First-principles data

Crystal  System  Method  Remark  Ga 1s XPS binding energy shift (initial-state approximation) referenced to the mean of all Ga sites in the defect-free film [eV]
low-density amorphous InGaZnO4 (5.53 g/cm³)  Ga atom (neighbours O at 1.77, 1.86, 1.86 and 1.88 Å; nearest metal Ga at 3.02 Å), defect-free, melt-quenched sample 7  DFT-r2SCAN  not checked against measurements; a learned potential made the glass  -0.22